DFT results

## Fe6Co3PtNi2 (P4/mmm, no. 123)
PBEsol+DMFT results
maximum PM-phase persistent d-shell moment: 2.223 μB
maximum instantaneous local moment of a d shell: 2.596 μB

## Pd2Se3 (R-3c, no. 167)
PBEsol+DMFT results
maximum PM-phase persistent d-shell moment: 0.049 μB
maximum instantaneous local moment of a d shell: 0.938 μB
quasiparticle mass enhancement: 1.059